[optB86b-vdW] monoclinic SnCuAg₂ (P2₁/m), (0 1 0) slab, 9.1 Å thick layer (remark: doubtful: it includes the strain energy of another functional's geometry): γ_surf = 0.87 J/m2
[vdW-DF] orthorhombic VTiO₄ (Cmmm), (0 1 0) slab, 13.0 Å thick layer (remark: doubtful: it includes the strain energy of another functional's geometry): γ_surf = 0.38 J/m2
[PET-OMat-S (machine-learned potential)] ZnO (F-43m), In substituting for Zn, 1 in 16: energy of substitution = 0.81 eV
[HSE06] Ga2AlBAs4 (P3m1), (11-20) surface, 9.6 Å film: computed band gap = 1.54 eV
[r2SCAN+rVV10] orthorhombic Hf₃WSe₈ (Pmm2), arsenic atom occupying a selenium lattice site (site 4 of 4), substitution level 1/16: unit cell dimension a = 3.571 angstrom, lattice parameter b = 12.68 angstrom, lattice parameter c = 6.258 angstrom, ⟨d_NN⟩ (dopant site, 3-fold coordination) = 2.620 angstrom, change in cell volume per atom = -1.283 %
[r2SCAN] PdS₂, neutral antisite sulfur on the palladium sublattice in a sheet, supercell of 24 atoms: vertical height h between the lowest and highest atoms = 1.611 angstrom, mean outward relaxation of the nearest neighbours around the defect = 0.107 angstrom, maximum host-atom displacement = 0.185 angstrom
[WC] Ti2TaNbC4 (Cm): near-Fermi-level density of states (DOS, window half-width ≈ 0.4 eV) = 0.305 states/eV per atom
[PBE] rhombohedral RhF₃ (R3̄c), oxygen atom occupying a fluorine lattice site, doped with 16.7% oxygen: computed widest DOS gap near the Fermi level E_F = 0.313 eV, computed E_LUMO − E_HOMO = 0.313 eV